Computed values

Formula	Symmetry	System	Method	Remark	Result
reaction of the F⁻ anion with the silicon nitride model compound Si(NH₂)F₂-NHSiH₃ to break the Si–N bond under aqueous conditions	-	with 3 extra explicit water molecules and 1 M etchant, via an associative route	ωB97M-V/SMD//B3LYP-D4	this method missed its lab check	Gibbs free energy of the reactant complex relative to the separated reactants at 25 °C 27.1 kJ/mol; Gibbs free energy change at 25 °C from the separated reactants to transition state 1 (Si-O bond-forming step) 52.5 kJ/mol; Gibbs energy change from the separated reactants to the first intermediate (adduct) at 25 °C 28.6 kJ/mol; ΔG(TS2, 2 H transfers) vs. separated reactants at 25 °C 51.9 kJ/mol; Gibbs free energy of the second intermediate (adduct) relative to the separated reactants at 25 °C 21.3 kJ/mol; relative free energy of TS3 (2 H transfers, 25 °C, isolated reactants = 0) 21.9 kJ/mol
gaseous HfI3	-	name: hafnium triiodide	ωB97X-D3(BJ)	-	harmonic vibrational frequency of mode 1 of 6 (ascending order) 33 cm^-1; harmonic vibrational frequency of mode 2 of 6 (ascending order) 40 cm^-1; harmonic vibrational frequency of mode 3 of 6 (ascending order) 42 cm^-1; harmonic vibrational frequency of mode 4 of 6 (ascending order) 172 cm^-1; harmonic vibrational frequency of mode 5 of 6 (ascending order) 236 cm^-1; harmonic vibrational frequency of mode 6 of 6 (ascending order) 236 cm^-1
hexagonal La2O3	P-3m1	Mn on La's site, net spin 3 μB at charge +1 and 4 μB at charge 0, in a metastable form at charge 0	HISS + one-dimensional multiphonon theory with HSE06 coupling	one charge is never the lowest (negative U); from an extrapolated curve; other routes probably dominate; such values missed their lab check badly, and real capture can be far faster	σ_n (direct multiphonon, 300 K, q = +1) 2.7e-23 cm²
Si-H bond cleavage in SiH(SiH₃)₂-H (Si cluster model) by aqueous F⁻	-	with 2 extra explicit water molecules and 1 M etchant, via an associative route	r²SCAN-D4/SMD//B3LYP-D4	this method missed its lab check	Gibbs free energy of the reactant complex relative to the separated reactants at 25 °C 26.7 kJ/mol; Gibbs free energy change at 25 °C from the separated reactants to transition state 1 (Si-F bond-forming step) 49.8 kJ/mol; G(adduct intermediate) − G(separated reactants) at 25 °C 40.4 kJ/mol; relative Gibbs energy of TS2 (Si-H cleavage and H transfer, 25 °C, separated reactants = 0) 97.3 kJ/mol; relative free energy of the product complex (PC) at 25 °C, with the sum of the isolated reactants set to zero -15.0 kJ/mol
the aqueous cleavage of the Ge-Ge bond of GeH2(GeH3)-GeH3 (a cluster model of germanium) by water	-	3 further explicit waters, in pure water, direct path with no adduct	ωB97M-V/SMD//B3LYP-D4	this method missed its lab check; rough, as its top isn't a saddle; ωB97M-V's barriers for Ge and SiGe are far above those from measured etch rates	gas-phase electronic component of the free-energy barrier at 25 °C 246.3 kJ/mol; continuum solvation contribution to the Gibbs energy of activation at 25 °C -114.3 kJ/mol; ΔZPE‡ at 25 °C -3.0 kJ/mol; thermal enthalpy component of the free energy barrier at 25 °C 2.4 kJ/mol; -TΔS term in the Gibbs free energy barrier at 25 °C 37.4 kJ/mol
α-Al2O3	R-3c	N on O's site next to N on O's site, charge +1, spin 1/2, about C1 symmetry, nucleus: O with 4 Al at 1.83 to 2.03 Å, 2.87 Å from the atom with the most spin	PBEsol on HSE06 geometries	-	¹⁷O isotropic hyperfine coupling constant -6.00 MHz; electron–nuclear dipolar coupling constant T for ¹⁷O (A∥ = A_iso + 2T) -3.24 MHz; nuclear quadrupole coupling constant of ¹⁷O 2.13 MHz; Voronoi spin population of the atom 0.019 electrons
elemental cadmium	P6₃/mmc	γ-line for a rigid shift of 1/3[1̄21̄0] on the (101̄1) plane	PBEsol on r²SCAN geometries	not checked against measurements	γ_usf, relaxed parallel as well as perpendicular to the slip plane 312 mJ/m²
amorphous multicomponent oxide with In, Ga and Zn cations in a mole ratio of 1:2:1	-	O vacancy (charge +1; the missing O was bonded to 1 In and 2 Zn; nearest metals Zn at 1.8 Å, In at 1.8 Å, Zn at 1.9 Å, Ga at 3.5 Å and Ga at 3.7 Å)	hybrid DFT (HSE06)	not checked against measurements; a learned potential made the glass	energy relative to the average of the two neighboring charge states (positive if this form is never stable) 0.25 eV
a-InGaZnO₄ at a low density of 5.53 g/cm³	-	Ga atom (bonded to 4 O; 3.30 Å from the defect) at an O vacancy holding two H (charge 0; as two H on metals; the missing O was bonded to 4 In; nearest metals In at 2.1 Å, In at 2.3 Å, In at 2.3 Å, In at 2.5 Å and Zn at 3.5 Å)	DFT (r2SCAN)	such values missed their lab check; a learned potential made the glass; the structure isn't a minimum in HSE06	gallium-71 quadrupolar coupling C_Q 18.7 MHz; EFG tensor asymmetry 0.50
hydrolytic Si–N scission by the acid H₃O⁺(aq) in a Si(NH₂)₃-NHSi(OH)₃ cluster representing silicon nitride	-	with 3 extra explicit water molecules and 1 M etchant, via an associative route	r²SCAN-D4/SMD//B3LYP-D4	this method missed its lab check	free energy of TS4 (3 hydrogen transfers) relative to the isolated reactants at 25 °C -32.4 kJ/mol; free energy ΔG of the fourth reaction intermediate referenced to infinitely separated reactants (adduct, 25 °C) -59.9 kJ/mol; free energy of the fifth transition state (hydrogen transfer) with respect to the isolated reactants at 25 °C -54.7 kJ/mol; ΔG for forming the fifth intermediate, an adduct, from the separate reactants at 25 °C -56.9 kJ/mol; free energy of the sixth transition state (Si-N bond breaking) relative to the isolated reactants at 25 °C -38.2 kJ/mol; relative free energy of the product complex (PC) at 25 °C, with the sum of the isolated reactants set to zero -138.9 kJ/mol
amorphous In-Ga-Zn oxide (In:Ga:Zn = 3:1:1)	-	O atom (neighbours Ga at 1.81 Å (which has 5 O), In at 2.13 Å (6 O), In at 2.18 Å (6 O)), defect-free, quenched sample 1, 1 eV broadening, energy scale calibrated to ZnO's measured peak	r²SCAN with a full core hole	such values missed their lab check; a learned potential made the glass	O K-edge XANES onset energy at σ = 0.25 Mb 532.21 eV; centroid energy of the O K-edge absorption spectrum between 528 and 548 eV 538.16 eV; photon energy of the 1st of 2 absorption maxima at the oxygen K edge 534.3 eV; O K-edge XAS peak position (peak 2 of 2) 537.8 eV
aluminum (100) surface, bare before adsorption, with 12.6 × 10¹⁴ F atoms/cm² adsorbed	-	removal of one surface atom as Al(g), surface unit cell of 1.27 nm²	RPBE//r²SCAN+rVV10	not checked against measurements; a rebuilt layer, which a real surface needn't reach; an upper bound	removal energy of the most easily removed site found, with surface species providing any ligands 3.53 eV